DFT results

Within DFT-LDA, Ti7C3N4 (R3m) is found to have a near-Fermi-level density of states (DOS, window half-width ≈ 0.4 eV) of 0.320 states/eV per atom.